First-principles data

formula  space group  case  method  result
Sn₂As₂Te₅  P3̄m1  -  rev-vdW-DF2  volume 29.8 Å³/atom
Mo2Re2S7Se  P3m1  at 1.5 GPa  LDA (VWN)  density of states within about 0.4 eV of the Fermi level 0.520 states/eV per atom